Simulation summary

formula & functional & remark & electron injection barrier [eV] & hole injection barrier [eV] & experiment \\
\hline
monolayer MoS2 on Sb(01-12) & r²SCAN+rVV10 with HSE06 band edges & this method failed a lab check: a barrier's change between two contacts, against spectra & 0.307 & 1.77 & - \\
P63/mmc Ti3SiC2(0001) on F-43m AlAs(111)A & r²SCAN+rVV10 with HSE06 band edges & this method failed a lab check: a barrier's change between two metals on one substrate & 0.816 & 1.16 & - \\
Al (111)/Li$_{2}$CN$_{2}$ (101), coincidence cell 2 & r²SCAN+rVV10 with HSE06 band edges & this method failed a lab check: a barrier's change between two metals on one substrate & 2.01 & 2.91 & - \\
1L-WSe$_{2}$ on a CoSi$_{2}$ (111) electrode & r²SCAN+rVV10 with HSE06 band edges & this method failed a lab check: a barrier's change between two contacts, against spectra & 1.46 & 0.285 & - \\
monolayer WS2 on Ir(100) & r²SCAN+rVV10 with HSE06 band edges & this method failed a lab check: a barrier's change between two contacts, against spectra & 0.935 & 1.13 & - \\
Ag/GaSb (110) & r²SCAN with HSE06 band edges & this method failed a lab check: a barrier's change between two contacts on one III–V crystal; this method failed a lab check: a barrier's change between two nitrides or other such compounds on Si or Ge & 0.414 & 0.123 & Ag on GaSb: Schottky barrier for electrons = 0.45 eV (300 K, n-type, highest reported value) \\
Ag (100)/Cu$_{2}$CdSnTe$_{4}$ (001) & r²SCAN+rVV10 with HSE06 band edges & this method failed a lab check: a barrier's change between two metals on one substrate & 0.389 & 0.123 & - \\
Pd$_{2}$Si (10-10)/SrCuAs (10-10) & r²SCAN+rVV10 with HSE06 band edges & this method failed a lab check: a barrier's change between two metals on one substrate & 0.632 & -0.108 & - \\
ThNi$_{2}$ (0001)/t-HfO$_{2}$ (101) & r²SCAN+rVV10 with HSE06 band edges & this method failed a lab check: a barrier's change between two metals on one substrate & 2.46 & 3.84 & - \\
Au (111)/RuP$_{2}$ (001) & r²SCAN+rVV10 with HSE06 band edges & this method failed a lab check: a barrier's change between two metals on one substrate & 0.539 & 0.507 & - \\
NiSi (011)/KAs (001) & r²SCAN+rVV10 with HSE06 band edges & this method failed a lab check: a barrier's change between two metals on one substrate & 0.436 & 0.910 & - \\
Au (100)/RbCaF$_{3}$ (100) & r²SCAN+rVV10 with HSE06 band edges & this method failed a lab check: a barrier's change between two metals on one substrate & 4.76 & 3.95 & - \\